DFT results

Calculations on the Si adatom on TaSi2(10-10) (C40 phase, Si-terminated) (surface reconstructed within the as-cleaved cell, lowest-energy structure found) with r²SCAN (remark: this method missed its lab check on pure metals' adatoms; its lowest form is Si vacancy plus 2 × Si adatom; a lower path may exist; this form of the face wouldn't be stable in equilibrium) yield a migration energy along [010] of 1.37 eV, a ΔE_mig (∥ [010], relative to lowest metastable state on path) of 0.82 eV, an E_m (⊥ [010]) of 1.43 eV and a saddle-point energy for migration across [010] relative to the path's lowest metastable state of 0.88 eV.
Calculations on an N atom (bonded to H and 2 Si) of intact adsorbed SiMe3(NHSiMe3) on bare RuAl (110) substrate (adsorbate coverage of 1.00 per nm²) with r2SCAN+rVV10 (remark: at best metastable, as a reacted form is lower) yield a d(N–H) of 1.02 Å, a d(N–Si) of 1.73 Å and a perpendicular height above the outermost heavy atom of the adsorbate-free substrate of 3.7 Å.
Calculations on a-InGaZnO (In:Ga:Zn = 1:4:1) with one O atom replaced by N (O site originally coordinated by Ga (1.82 Å), Zn (1.96 Å) and In (2.08 Å), E_F at the CBM, referenced to ½N2 and ½O2) with DD-PBE0 (remark: a learned potential made the glass; not checked against measurements, and a related check on crystals missed; one site in one model) yield an energy required to form the defect in charge state +1 of 6.47 eV and an energy required to form the defect in charge state -1 of 3.58 eV.
Calculations on Mo_5 supported on bare W2N(001) with the tetragonal β-Mo2N structure (putative global minimum, unreacted with the surface) with r2SCAN+rVV10 (remark: this method missed its lab check; rests on an intact structure that is metastable against reacting with the surface; the slab's magnetism may be an artefact; the surface is metastable, as it has a lower form) yield an average adatom–adatom binding energy per atom of the cluster, isolated-adatom reference (positive = attractive) of 0.72 eV, an energy to remove one atom from the cluster as an isolated adatom of 0.93 eV, an E/atom above the bulk metal of 1.09 eV, an average binding energy per atom of the supported cluster, free-atom reference (positive = bound) of 4.89 eV and a fragmentation energy into adsorbed clusters of 3 and 2 atoms of 1.54 eV.
With RPBE on rescaled r2SCAN geometries, we obtain for a self-supporting film (orientation (0001), thickness 1.11 nm) of MoP (P-6m2) (7 atomic layers, Mo-terminated on both sides, ordered O adlayer of 5.5 atoms/nm² on the top surface, T = 300 K, transport along [1-100]) (remark: not checked against measurements) a width-normalised Sharvin conductance G_Sh/W of 7.94 G₀/nm, a specific ballistic conductance G_b/A of 0.550 ×10¹⁵ S/m², a specific ballistic conductance (G/A) divided by its bulk value of 0.921, a ratio of electrical conductivity to that of the bulk for a common constant relaxation time of 0.416 and a ballistic conductance relative to the clean film along the same crystal direction of 0.842.
With r²SCAN, we obtain for amorphous gallium zinc oxide (1:5 Ga:Zn) with one O replaced by Cl (remark: a learned potential made the glass; not checked against measurements) a σ(ΔE_rxn) over sites for filling V_O from ½Cl2 (q = 0 → +1, E_F = E_C) of 0.54 eV and a σ(ΔE_rxn) over sites for filling V_O from ½Cl2 (q = +2 → +1, E_F = E_C) of 0.61 eV.
With ωB97M(2) with measured sublimation enthalpies and rev-vdW-DF2's formation energy of the solid, we obtain for the reaction ScCp3(g) + 3 Al(CH3CH(CH2)CH3)3(g) → Al3Sc(s) + 3 CpH(g) + 3 CH3CH(CH3)CH3(g) + 6 CH3C(CH2)CH3(g) (remark: the same calculation in ωB97M-V missed its lab check) a ΔH(298 K) of reaction of 3.91 eV.
Calculations on a single H2S molecule on free-standing 1L h-BN with a triangular N-centred four-atom vacancy whose 6 edge atoms are replaced by O with transition-state theory on RPBE-D3(0) on r2SCAN+rVV10 geometries (remark: not checked against measurements; rough, by a factor of ten or more; no tunnelling) yield a log10 of the permeation rate per pore in s⁻¹ from the gas at 1 bar and 25 °C of -37.6 and a log10 of the permeation rate per pore in s⁻¹ from the gas at 1 bar and 400 °C of -14.3.
Calculations on the reaction Si-C + H2 → Si-H + H-C of one molecule with one Si-C bond in amorphous Si40C44H60 (SiC:H, [H] = 42 at.%) (local environment of one bond selected as typical: 1.88 Å long, 1 H and 3 C on the attacked Si, 2 H and 2 Si on the outgoing C, whose other bonds lie at 108°, 111° and 112° to it) with rev-vdW-DF2 on r2SCAN+rVV10 geometries (remark: not checked against measurements; the glass is a bond-switching model) yield an insertion energy of the intact molecule from the gas phase to a site beside the bond in the empty glass of 0.24 eV.
With CCSD(T)//ωB97X-D3(BJ), we obtain for gaseous VI (name: vanadium monoiodide) (remark: not checked against measurements; probably a little low, as the bonds to iodine come out too short) a vertical electron affinity of 1.29 eV.
With HSE06, we obtain for V_O with NH added, near the amorphous HfO2/amorphous In2O3 interface (5.4 Å into the a-HfO2 from interface 1) (remark: one site in one model) an integrated spin density in charge state 0 of 0.00 μB.
Calculations on a single Cu adatom on one layer of pseudomorphic Ag on Ru(0001) with PBEsol (remark: the same calculation in r2SCAN+rVV10 missed its lab check on metal adatoms; the added element's arrangement is assumed) yield an adsorption energy referenced to the isolated gas-phase atom (negative if bound) of -2.781 eV.
Calculations on SiClCH3* ⟶ SiCH3* + Cl* at the Ni-terminated (100) facet of δ-phase Ni2Si (lattice constants b < a < c) with rev-vdW-DF2 (remark: this method missed its lab check) yield a forward activation barrier from the adsorbed reactant of 0.06 eV.
Calculations on tetragonal (P42/nmc) Hf0.5Zr0.5O2:Al with Al at a cation-site fraction of 12.5% and compensating V_O at an O-site fraction of 3.12% (0% biaxial strain relative to the polar phase's (111) plane, lowest-energy orientation for this phase, one Hf14Zr14Al4O62 SQS cell) with r2SCAN+rVV10 (remark: the tetragonal cell is distorted, and is tetragonal only on average) yield an effective CN of Al of 4.3, a mean interatomic distance from Al to its bonded neighbors of 1.828 Å, an effective CN of Hf of 6.4, a mean interatomic distance from Hf to its bonded neighbors of 2.124 Å, an effective CN of Zr of 6.7 and a mean interatomic distance from Zr to its bonded neighbors of 2.151 Å.
Calculations on Os2Zr (P63/mmc) (cell and coordinates from the r²SCAN meta-GGA) with LAK + Boltzmann transport with a constant mean free path (remark: not checked against measurements) yield a relative resistivity change in a transverse magnetic field (orbital effect, averaged over three axes, B times mean free path of 100 T nm) of 2.4 %, a relative resistivity change in a transverse magnetic field (orbital effect, averaged over three axes, B times mean free path of 1000 T nm) of 70 %, an ordinary (orbital) longitudinal magnetoresistance averaged over three axes at a field–mean-free-path product of 100 T nm of 1.3 % and an ordinary (orbital) longitudinal magnetoresistance averaged over three axes at a field–mean-free-path product of 1000 T nm of 30 %.
Calculations on an In atom (with a share of the trapped electrons; neighbours O at 2.14, 2.22 and 2.39 Å; nearest metal Ga at 3.22 Å; 4.11 Å from the defect) at interstitial H (charge -1; as a hydroxyl; nearest metals Ga at 2.3 Å, Ga at 2.5 Å, In at 2.7 Å, In at 2.9 Å and Ga at 2.9 Å) in non-crystalline InGaZnO4 formed by cooling at 3 kelvin per picosecond with r²SCAN (remark: such values missed their lab check, which had only other elements; a learned potential made the glass; it may ionize in a larger cell; metals trap two of the electrons, and in HSE06 such forms are almost never as stable as charge +1; includes a lasting rearrangement of the glass; the sign means little, as η is near 1) yield a ¹¹⁵In NQCC (C_Q) of 253 MHz and an asymmetry parameter of the nuclear quadrupole interaction of 0.90.